| formula | space group | functional | remark | electron effective mass m* [m_0] |
|---|---|---|---|---|
| Cd3Zn5S6Se2 | P3m1 | HLE17 | - | 0.23 |
| Sb4O7 | P-1 | DFT-PBEsol | - | 0.88 |
| BaSrAlNbO6 | F-43m | DFT-PBEsol | doubtful | 0.90 |
| Na2SeI4 | I4/mmm | AK13 | doubtful | 0.69 |
| BaCdSe2 | P63/mmc | DFT-r2SCAN | - | 0.18 |
| Cd3Zn3Se5Te | P3m1 | DFT-r2SCAN | - | 0.11 |
| SrCaAsBr | R3m | DFT-r2SCAN | - | 0.45 |
| CsNbI6 | R-3m | SCAN+rVV10 | - | 0.48 |
| MgCdSi2P4 | I-4 | DFT-PBEsol | - | 0.41 |
| CsY2TlSe4 | P-6m2 | optB88-vdW | - | 0.69 |
| BeCd2ZnSe4 | R3m | DFT-r2SCAN | - | 0.14 |
| Ba2ZrTiN4 | I-4 | DFT-PBEsol | doubtful | 1.34 |
| NaAu3TiTe4 | P-43m | SCAN | - | 0.19 |
| Zn2Cd2SeS2Te | Cm | HISS | - | 0.18 |
| Mg2ZnCdO4 | I-4 | DFT-r2SCAN | - | 0.29 |
| BeTlAlSe4 | I-4 | mBJ | - | 0.22 |
| K2TeBr4I2 | I4/m | DFT (LDA) | - | 0.52 |
| KGeTaO5 | C2/c | v2-sregTM | - | 0.72 |
| K2SrMgP2 | P-4m2 | DFT-PBEsol | - | 0.20 |
| Ge2AlTaO6 | Pmm2 | HISS | - | 0.40 |
| MgCdHg2Te4 | Pm | DFT-r2SCAN | - | 0.07 |
| CsVOCl4 | C2 | r²SCAN+D3(BJ)-ATM | doubtful | 3.55 |
| KLiHgS2 | I-4m2 | DFT-r2SCAN | - | 0.23 |
| CsK2BiF6 | R3 | rMS-RPBEl | - | 1.49 |